HSE06 ΔSCF on r²SCAN geometries predicts that a Zn atom (neighbours O at 1.90, 1.91 and 2.03 Å; H at 1.80 Å; nearest metal Ga at 3.07 Å; 1.8 Å from the defect) at an O vacancy holding one H (charge +1; as H on metal; the missing O was bonded to 1 In, 1 Ga and 1 Zn; nearest metals Zn at 1.9 Å, Ga at 2.0 Å, In at 2.2 Å, Ga at 2.6 Å and Ga at 2.9 Å) in amorphous InGaZnO4 (remark: not checked against measurements; a learned potential made the glass; without the cell's charged background, about 0.2 eV higher per unit of positive charge) has a Zn 2p core-level binding energy shift relative to the Zn average in the defect-free film of 0.22 eV.
HSE06-D3//r²SCAN+rVV10 predicts that the CF$_{3}$/Ge(100) adsorption system, bare p(2×2) substrate with buckled dimers (associative (non-dissociative) adsorption at 0.78 nm⁻²) (remark: the same calculation in r2SCAN+rVV10 missed its lab check) has an E$_{slab}$+ads − E$_{slab}$ − E$_{ads}$,free of -2.29 eV.
LDA predicts that rock salt GaN with Mg on 25% of the cation sites and Ta on 12.5% of the cation sites (stress-free, one quasi-random Ga30Mg12Ta6N48 cell) (remark: not checked against measurements) has a lattice constant a of 4.247 Å.
DD-PBE0 on HSE06 geometries gives a vacancy of Ga next to a vacancy of O in beta-Ga2O3 (C2/m) (charge 0, spin 1/2, on the Ga site with 4 O at a mean 1.84 Å and the O site with 3 Ga at a mean 1.91 Å, about Cs symmetry, nucleus: Ga with 6 O at 1.91 to 2.14 Å, 1.98 Å from the atom with the most spin, mean of 2 alike) a ⁶⁹Ga nuclear quadrupole coupling eQV_zz/h of 14.4 MHz and a N↑ − N↓ in the atom's Voronoi cell of -0.006 electrons.
r²SCAN+rVV10 gives a Ru atom (bonded to 10 C) of gaseous (benzene)(1,3-cyclohexadiene)ruthenium (Ru(C6H6)(chd)) (one molecule in free space) a minimum bond distance r$_{min}$(Ru–C) of 2.13 Å and a max. Ru-C bond distance of 2.24 Å.
LAK on r²SCAN geometries predicts that a Zn atom (bonded to 4 O; 3.71 Å from the defect) at an O vacancy holding one H (charge -1; as H on metal; the missing O was bonded to 2 In and 2 Zn; nearest metals Zn at 1.8 Å, In at 2.0 Å, In at 2.3 Å, Zn at 2.4 Å and Zn at 3.3 Å) in a-In-Zn-O (cation ratio In:Zn = 1:3) (remark: such values missed their lab check; a learned potential made the glass; it may ionize in a larger cell; metals trap two of the electrons, and in HSE06 such forms are almost never as stable as charge +1; the sign means little, as η is near 1) has a ⁶⁷Zn quadrupole coupling C_Q (eQV_zz/h) of -28.3 MHz.
GGA-PBEsol predicts that nitrogen at an interstitial site (N$_{i}$) in orthorhombic HfO$_{2}$ (Pca2$_{1}$, #29) (most stable configuration on the diffusion path) (remark: depends on the cell's size; a rival form or path lies close; not checked against measurements) has a minimum principal component of the elastic dipole tensor, charge state -3, Fermi level at the valence band maximum (positive for expansion) of 4.7 eV, an elastic dipole P$_{mid}$ (intermediate eigenvalue, positive for outward expansion of the crystal), charge -3, E$_{F}$ = VBM of 14.1 eV and a maximum principal elastic dipole, charge -3, E$_{F}$ − E$_{VBM}$ = 0 (positive for expansion) of 25.7 eV.
r²SCAN gives a defect pair of hydrogen at an interstitial site and hydrogen at an interstitial site (H$_{i}$–H$_{i}$) in hafnon (HfSiO$_{4}$) (charge -2, C2 symmetry, local vibrational mode: the 2nd highest of 4, shared by the defect's H and H) an isotope shift of the harmonic frequency on replacing both H atoms of the defect with D of -567.3 cm^-1 and a ν(H)/ν(D) (harmonic, H → D at both defect H atoms) of 1.390.
scalar-relativistic r²SCAN predicts that an isolated neutral V–Ru atom pair (lowest electronic state found, classical scattering, repulsive part of the potential, vs. center-of-mass energy) (remark: not checked against measurements) has a σ$_{MT}$(E = 100 eV) of 3.54 Å², a σ$_{MT}$(E = 300 eV) of 2.33 Å², a σ$_{MT}$(E = 1000 eV) of 1.35 Å² and a σ$_{MT}$(E = 3000 eV) of 0.697 Å².
LAK on r²SCAN geometries gives an O atom (bonded to 2 In and 1 Ga; 2.67 Å from the defect) at an O vacancy holding two H (charge 0; as two H on metals; the missing O was bonded to 3 In and 1 Zn; nearest metals In at 2.1 Å, Zn at 2.3 Å, In at 2.5 Å, In at 2.6 Å and Zn at 3.4 Å) in amorphous multicomponent oxide with In, Ga and Zn cations in a mole ratio of 1:1:2 (remark: such values missed their lab check; a learned potential made the glass; includes a lasting rearrangement of the glass) an electric quadrupole coupling constant C_Q of the O-17 nucleus of 4.83 MHz.
LAK gives SrPt2As2 (P4/nmm) (r2SCAN structure) a G/A (ballistic) across (001) of 0.226 ×10¹⁵ S/m², a G/A (ballistic) across (100) of 0.575 ×10¹⁵ S/m², a G/A (ballistic) across (110) of 0.567 ×10¹⁵ S/m², a G/A (ballistic) across (101) of 0.538 ×10¹⁵ S/m² and a G/A (ballistic) across (111) of 0.552 ×10¹⁵ S/m².
PBEsol on rescaled r²SCAN geometries gives an extra Cl atom in amorphous MoN (in one cell, at the most stable site, with nearby atoms Mo 2.54, Mo 2.58, Mo 2.58, N 2.91 Å away, without zero-point energy) (remark: not checked against measurements; a site's energy may be too low, if the glass itself settled; a most stable site has a host atom moved to another place, and a lower one may have been missed; a learned potential made the glass) a solution energy per atom at the energetically most favourable site, relative to Cl$_{2}$(g) of -1.67 eV.